Calculated properties

When the reaction CH3I* → CH3* + I* on Al-terminated θ-CuAl2(001) is calculated with RPBE//rev-vdW-DF2, the reaction barrier measured from the adsorbed reactant is 0.71 eV and the transition-state energy referenced to the vapour-phase reactant is 0.62 eV.